{"compound": "AlAs (F-43m) at a substitutional Si doping level of 6.8×10²⁰ cm⁻³ (As-site dopant fraction x = 3.12%)", "system": "periodic array of neutral dopants, at the undoped r2SCAN lattice, no spin-orbit coupling", "method": "HSE06 on r2SCAN geometries", "remark": "this method missed its lab check", "calculated doping-induced change in the separation of the host-like conduction and valence band edges [eV]": -0.143}
{"compound": "cubic C", "space_group": "Fd3̄m", "system": "I_C, charge +2, 1 unpaired electron, no free-carrier scattering, 1e20 defects/cm³", "method": "r2SCAN + T-matrix and Boltzmann transport", "remark": "this method missed its lab check on dopants that give free carriers; leaves out scattering by the defect's spin or reorientation", "reduction in lattice thermal conductivity at 300 K [%]": 86, "increase in thermal resistivity at 300 K [m K/kW]": 2.7}
{"compound": "CoSi₂ growth by thermal ALD from Co(C5H5)(CO)2 and then SiH₂I₂ on CoSi₂(110) with Co/Si termination", "system": "doses: 10 Pa for 2 s then 100 Pa for 10 s, with 5 s purges", "method": "a mean-field microkinetic model on r2SCAN+rVV10//rev-vdW-DF2 (worse than guessing on published processes)", "remark": "this model missed its lab check; the precursor already loosens a ligand as it lands; the model has no sink for the precursor's carbon, so any that stays limits growth; no growth of CoSi2; that may be false, as this functional puts deposition too far uphill", "net growth per cycle (GPC) of Co at 100 °C [atoms/nm²]": 0.0050, "net growth per cycle (GPC) of Si at 100 °C [atoms/nm²]": 0.010}
{"compound": "hexagonal La2O3", "space_group": "P-3m1", "system": "C on O's site, net spin 2 μB at charge +2 and 1 μB at charge +1", "method": "HSE06", "remark": "one charge is never the lowest (negative U); such values missed their lab check", "photoluminescence linewidth at 0 K for recombination of a conduction-band electron with the defect in charge state +2 [eV]": 0.44}
{"compound": "hexafluorobutadiene adsorbed on W(110), with half a layer of O in threefold hollows (2×1)", "system": "coverage 0.88 per nm², intact", "method": "r2SCAN+rVV10 in VASP", "remark": "not checked against measurements", "electronic adsorption energy ΔE_ads, exothermic negative [eV]": -0.91}
{"compound": "cubic CoSi", "space_group": "P2₁3", "system": "Clᵢ diffusion, under 1 bar of Cl2, as if the solution stayed dilute and no compound formed", "method": "PBEsol + harmonic transition-state theory on rescaled r2SCAN geometries and vibrations", "remark": "not checked against measurements; the small cell strains the interstitial, raising its energy; the small cell strains the saddle, raising its energy; one saddle of the network is mostly a move of host atoms, with an assumed prefactor; an unconverged hop may be higher; a lower path may have been missed", "base-10 logarithm of the permeability in atoms per meter per second at 100 °C": -104.1, "base-10 logarithm of the permeability in atoms per meter per second at 400 °C": -50.3, "base-10 logarithm of the permeability in atoms per meter per second at 800 °C": -25.3}
{"compound": "unsupported 6-cation-layer slab model of the (100) surface of cubic fluorite CeO₂ (Fm-3m)", "system": "with 1 HF taken up on each face per 29 Å² cell", "method": "r2SCAN+rVV10", "remark": "not checked against measurements", "average bond distance in metal layer 1 counting inward from the surface (mean of top and bottom) [angstrom]": 2.289, "average bond distance in metal layer 2 counting inward from the surface (mean of top and bottom) [angstrom]": 2.345, "average bond distance in metal layer 3 counting inward from the surface (mean of top and bottom) [angstrom]": 2.349}
{"compound": "amorphous In-Ga oxide (In:Ga = 1:2)", "system": "O atom (bonded to 3 Ga; 2.71 Å from the defect) at an O vacancy (charge 0; the missing O was bonded to 2 In and 2 Ga; nearest metals In at 1.8 Å, Ga at 2.1 Å, Ga at 2.1 Å, In at 2.6 Å and Ga at 3.3 Å)", "method": "HSE06 on r2SCAN geometries", "remark": "such values missed their lab check; a learned potential made the glass", "oxygen-17 quadrupolar coupling C_Q [MHz]": 6.69}